First-principles data

tetragonal Ga<sub>5</sub>IrFe<sub>4</sub> (P4/mmm), cell parameters taken from Fe<sub>4</sub>IrAl<sub>5</sub> | DFT-r2SCAN | near-Fermi-level density of states (DOS, window half-width ≈ 0.2 eV) 0.776 states/eV per atom | spin polarisation of the electronic states near the Fermi level -57.91 % | highest spin magnetic moment among all atomic sites 2.157 μB
rhombohedral ScKTe<sub>2</sub> (R-3m) | DFT-HSE06 | m<sub>e</sub>* 0.58 m₀
tetragonal Al<sub>4</sub>InNSb<sub>4</sub> (I-4), at p = 1 GPa | BLYP+D3 (remark: doubtful: the gap is so narrow that the bands may be inverted) | m<sub>e</sub>* 0.06 m₀
Sn3S5Te (P31m) | LAK | m<sub>e</sub>* 0.42 m₀
tetragonal Hg<sub>2</sub>PoTe (P4/mmm) | HSE12 | minimum optical phonon frequency ω<sub>min</sub> at the Γ point (imaginary modes negative) 20.48 1/cm
tetragonal AlHfMg<sub>2</sub> (P4/mmm) | DFT-HSE06 | near-Fermi-level density of states (DOS, window half-width ≈ 0.2 eV) 0.325 states/eV per atom | average band velocity magnitude at E<sub>F</sub> 6.651 10⁵ m/s | G<sub>H</sub> 49.99 GPa | Young's modulus (Voigt–Reuss–Hill average) 122.9 GPa | C<sub>11</sub> 114.7 GPa | C<sub>12</sub> 75.65 GPa
Ca5Pt2Sn (I4/mcm) | DFT-PBEsol | near-Fermi-level density of states (DOS, window half-width ≈ 0.4 eV) 0.510 states/eV per atom | G<sub>H</sub> 20.94 GPa | Young's modulus (Voigt–Reuss–Hill average) 54.07 GPa | C<sub>11</sub> 68.64 GPa | C<sub>12</sub> 38.81 GPa | C<sub>13</sub> 30.82 GPa
Zr2GaB (R-3m), -0.5% biaxial strain in the (11-20) plane | DFT-r2SCAN | near-Fermi-level density of states (DOS, window half-width ≈ 0.2 eV) 0.421 states/eV per atom | average band velocity magnitude at E<sub>F</sub> 5.133 10⁵ m/s | E<sub>strained</sub> − E<sub>unstrained</sub> 0.655 meV/atom | mean in-plane stress (negative in compression) -1.119 GPa
tetragonal MoCrTa<sub>2</sub> (P4/mmm) | DFT-PBEsol | theoretical band gap 0.00 eV
CoRh6Ag (P4/mmm) | DFT-PBEsol (remark: not the ground state) | near-Fermi-level density of states (DOS, window half-width ≈ 0.4 eV) 1.481 states/eV per atom | G<sub>H</sub> 116.4 GPa | Young's modulus (Voigt–Reuss–Hill average) 302.2 GPa | highest zone-center phonon frequency of the computed cell 250.2 1/cm | highest spin magnetic moment among all atomic sites 1.779 μB | Voigt-Reuss-Hill Poisson ratio ν<sub>VRH</sub> 0.298
monoclinic Al<sub>2</sub>Se<sub>5</sub> (C2/m), at p = 4.5 GPa | rVV10 | hole conductivity effective mass (directional harmonic mean) 0.909 m₀
TiFePtNi (P4mm) | MACE-MPA-0 (machine-learned potential) | C<sub>11</sub> 183.1 GPa | C<sub>12</sub> 224.4 GPa | C<sub>13</sub> 134.2 GPa | C<sub>33</sub> 275.8 GPa | C<sub>44</sub> 74.50 GPa